Simulation summary

crystal & space group & case & functional & remark & result \\
\hline
the gas-phase dissociation GeMe3(OSiMe3) → GeMe3 + OSiMe3 & - & - & r2SCAN-D4//ωB97X-D3(BJ) & not checked against measurements & bond cleavage energy at 0 K 4.54 eV \\
180° domain wall on (100) in polar orthorhombic (Pca21) Hf0.5Zr0.5O2 & - & with the tetragonal pattern kept and the polar layers shifted by half a cell, cations ordered in planes that alternate along c, at -2% biaxial strain across the polar axis & r²SCAN & not checked against measurements & domain wall formation energy per unit area 494.1 mJ/m²; barrier to translate the whole wall by one step with each O remaining in its original cation tetrahedron 10.2 mJ/m²; polarization change across the domain wall, O staying in its cation tetrahedron 117.6 μC cm⁻² \\
In-Ga-Zn oxide (amorphous, 3:1:1 metal atomic ratio) & - & Zn atom (bonded to 4 O; 2.07 Å from the defect) at an O vacancy (charge +2; the missing O was bonded to 2 In, 1 Ga and 1 Zn; nearest metals Zn at 2.1 Å, In at 2.5 Å, In at 2.5 Å, Ga at 2.7 Å and In at 3.5 Å) & HSE06 on r2SCAN geometries & such values missed their lab check; a learned potential made the glass; includes a lasting rearrangement of the glass; the sign means little, as η is near 1 & zinc-67 quadrupolar coupling C_Q -27.4 MHz \\
otherwise hydrogen-terminated Si(001) 2x1 surface & - & reaction SiCl4(g) → SiCl3* + Cl* (dissociative adsorption; SiCl3 goes to the Ge atom and Cl to the Si atom) at neighbouring atoms of two dimers in one row (bare Si and bare Ge), lateral cell area of 2.36 nm² & HSE06-D3(BJ)//r2SCAN+rVV10 & r2SCAN+rVV10 missed its lab check on barriers & activation energy from the adsorbed state 0.35 eV; energy of the transition state above the separated reactants -0.14 eV; ΔE‡_rev 2.60 eV; max(Ej − Ei) over all states i and later states j of the reaction path 0.35 eV \\
the gas-phase dissociative ionization e⁻ + HfCl3(OiPr) → HfCl3 + OiPr⁺ (rearranged) + 2 e⁻ & - & - & B2GP-PLYP-D3(BJ)//ωB97X-D3(BJ) & not checked against measurements & thermochemical threshold at 0 K 11.20 eV \\
amorphous InGaZnO4 (cooled at 270 K/ps) & - & In atom (bonded to 5 O; to 6 O without the defect; 2.79 Å from the defect) at interstitial H (charge +1; as a hydroxyl; nearest metals Ga at 2.4 Å, In at 2.6 Å, In at 2.8 Å, Zn at 2.9 Å and Ga at 3.1 Å) & LAK on r2SCAN geometries & such values missed their lab check, which had only other elements; a learned potential made the glass & ¹¹⁵In quadrupolar coupling constant C_Q -279 MHz \\
In-Ga-Zn oxide (amorphous, 10:1:1 metal atomic ratio) & - & O atom (bonded to 4 In at 2.15 to 2.30 Å), melt-quench model no. 3, without defects & r2SCAN with semicore states & such values missed their lab check; a learned potential made the glass & NQCC C_Q for ¹⁷O 1.27 MHz \\
wurtzite indium nitride & P6_3mc & As_In, charge state +2 & HSE06 & - & dNN(As–N) 1.85 Å; As–N stretching force constant for the nearest N atom 10.9 eV/Å²; interatomic distance r between As and its 2nd–4th closest N atoms 1.86 Å; As–N stretching force constant for the 2nd to 4th nearest N atoms 10.2 eV/Å² \\
perovskite-type CaTiO3 in which zirconium replaces 3 of the titanium atoms in 8 formula units & - & single SQS realization, relaxed to zero stress then held at constant strain, P1 symmetry, a ≤ b ≤ c in the pseudocubic frame, monodomain state at 0 K & GGA-PBEsol & the same calculation in r2SCAN+rVV10 missed its lab check; the field probably drives it into or near another form; the cell is polar, so this may be a frozen ferroelectric's response; r2SCAN+rVV10 overestimates undoped CaTiO3's permittivity & effective dielectric constant along the a axis over a ±1 MV/cm field range 98.7; P_ind at 1 MV/cm along the less polarizable of +a and −a 6.07 μC cm⁻²; stored energy density at 1 MV/cm along a (stiffer field polarity) 2.89 J/cm³; electric-field-induced polarisation at 1 MV/cm along the softer of the ±a directions 11.24 μC cm⁻²; ESD at 1 MV/cm along a (softer bias polarity) 5.79 J/cm³ \\
a-Si3N4 with chemisorbed WF5 (NH2: 4.3 nm⁻², NH: 4.3 nm⁻², formed via N-H* + WF6 → N-WF5* + HF) & - & H2 adsorbed, slab cell with a surface area of 1.16 nm² & transition-state theory on r2SCAN+rVV10 & not checked against measurements; one patch of a glass that a learned potential made; the precursor's own reaction is doubtful; the slab has a lower form & log10(A_des / s⁻¹) for molecular desorption at 250 °C 12.9; base-10 logarithm of the rate constant for desorption of the intact molecule in s⁻¹ at 150 °C 12.9; base-10 logarithm of the rate constant for desorption of the intact molecule in s⁻¹ at 250 °C 12.9; base-10 logarithm of the rate constant for desorption of the intact molecule in s⁻¹ at 350 °C 12.9; base-10 logarithm of the rate constant for desorption of the intact molecule in s⁻¹ at 450 °C 12.9 \\
reaction Mo((CH3)3CN)2Cl2* + AlH2* → Mo((CH3)3CN)2Cl* + AlH2Cl* on Mo(110) & - & - & optB88-vdW//rev-vdW-DF2 & this method puts whole depositions too far uphill & reaction energy for separately adsorbed reactants and products 0.10 eV \\
cubic titanium nitride & Fm-3m & substrate-free layer, 1.91 nm thick, parallel to the (100) plane, thickness of 9 atomic planes & r²SCAN & not checked against measurements & E − E_bulk per atom at 0 K 0.092 eV atom⁻¹; effective surface energy γ_eff at 0 K (excess energy per nominal area) 1.47 J m-2 \\
O at an interstitial site in amorphous In-Ga-Zn oxide (In:Ga:Zn = 1:1:4 at. ratio) & - & at a site where it rests at charge 0 as a peroxide ion, with O bonded to Zn at 1.94 Å, Zn at 2.02 Å, Zn at 2.26 Å, and O bonded to In at 2.11 Å, In at 2.19 Å, Fermi level at the conduction band minimum, against ½O2 & HISS & a learned potential made the glass; not checked against measurements, and a related check on crystals missed; a single hole may be bound too weakly; one site in one model & E_f (q = -1) 0.54 eV \\
L12 TiRh3 & - & r²SCAN geometry & LAK + Boltzmann transport with a constant mean free path & the same calculation in r2SCAN missed its lab check & ordinary Hall coefficient R0 in the weak-field limit at 295 K (negative for electron-like carriers) 1.37 ×10⁻¹⁰ m³/C \\
gas-phase ion-pair formation e⁻ + Si(iBu)F3 → SiF3⁻ + iBu⁺ (rearranged) + e⁻ & - & - & r2SCAN-D4//ωB97X-D3(BJ) & not checked against measurements & thermochemical threshold at 0 K 8.20 eV \\
Rh(Me-amd)(CO)2 adsorbed on Rh(111) & - & Me-amd: N,N'-dimethylacetamidinate & RPBE//rev-vdW-DF2 & the same calculation in rev-vdW-DF2 missed its lab check & surface binding energy of the adsorbate, Eb (negative if bound) -0.97 eV; ΔE_form, energy zero set by solid Rh and CH4, NH3, H2O and H2 gases 8.84 eV \\
V(NH2)3⁺ + NH2 + 2e⁻ channel in electron ionization of gas-phase V(NH2)4 & - & - & r2SCAN-D4//ωB97X-D3(BJ) & not checked against measurements & thermochemical threshold at 0 K 10.03 eV \\
ClF3 adsorbate on the unpassivated Ta-terminated θ-TaN(0001) surface & - & coverage 1.12 per nm², reacted: split into Cl (on Ta) and 3 × F (on Ta), 3 Cl-F bonds opened & rev-vdW-DF2 & the surface is metastable, as it has a lower form & min. d(Cl–Ta), adsorbate Cl to surface Ta 2.50 Å \\
diamond cubic Si & Fd-3m & Er on Si's site, charge -1, Er relaxed off the site, no free-carrier scattering & r2SCAN + T-matrix and Boltzmann transport & this method missed its lab check on dopants that give free carriers; rough, as it's largely extrapolated to long waves; rough, as an atom is too loosely held to be harmonic & lattice thermal conductivity κL (300 K, 1e21 defects/cm³) 8.16 W/(m·K) \\
wurtzite AlN with In on 16.7% of the cation sites & - & (0001) film at -2% biaxial strain, one quasi-random Al40In8N48 cell, single domain & r²SCAN & the same calculation in r2SCAN+rVV10 missed its lab check & substrate-clamped piezoelectric constant d33,f in the out-of-plane direction 2.47 pm/V \\
trigonal diniobium nitride & P-31m & vacancy-mediated migration of nickel, on the Nb sublattice, in a pair with one Nb vacancy & r²SCAN & - & Bader atomic charge of nickel in the transition-state configuration -0.03 e; magnetic moment of Ni at the transition state 0.0 μ_B; relaxation volume at the saddle point -6.4 Å³; shortest Ni-N interatomic distance at the saddle point 1.96 Å \\
amorphous SiO2 with a surface OH concentration of 4.1 per nm² & - & reaction O-H* + (O)2WCl3* → (O)3WCl2* + HCl (later ligand exchange; following O-H* + WCl5 → O-WCl4* + HCl and then O-H* + O-WCl4* → (O)2WCl3* + HCl; the grafted W is bonded to two O of the surface), lateral cell area of 1.45 nm² & RPBE//r2SCAN+rVV10 & r2SCAN+rVV10 missed its lab check on barriers; may be largely strain; one patch of a glass that a learned potential made & E_act 1.38 eV; reverse barrier from the adsorbed products 0.47 eV \\
[Hf(HO2)(OH)(H2O)5]²⁺(aq) & - & distorted dodecahedral, singlet, ligand bound by 1 O and 1 OH, protonated at coordinated O; ligand, in any protonation state: peroxide & B3LYP-D4/C-PCM with no outer waters & - & highest ν_harm 3848 cm-1 \\
tetragonal Zr2Au2In & P4/mbm & r²SCAN geometry & HSE06 + Boltzmann transport with a constant mean free path & the same calculation in r2SCAN missed its lab check; so anisotropic that a polycrystal's value can lie far from the mean & apparent charge-carrier density from the modulus of the mean Hall constant at 295 K 5.72 ×10²² cm⁻³; Hall mobility at 295 K divided by the mean free path in nm 0.564 cm² V⁻¹ s⁻¹ \\